Computed values

crystal  system  theory  remark  free energy of activation ΔG_act (80 °C, max. rise from reactants or any prior minimum) [kJ/mol]  log10 of the reaction rate per bond in 1/s from the Eyring equation at 80 °C with 1 M etchant
the aqueous oxidation of the Ge-Ge bond of Ge(GeH3)(OH)2-GeH3 (a cluster model of germanium) by Br2  3 further explicit waters, etchant at 1 mol/L, one-step oxidation  ωB97M-V/SMD//B3LYP-D4  this method missed its lab check; the change with temperature is unreliable; ωB97M-V's barriers for Ge and SiGe are far above those from measured etch rates  95.4  -1.2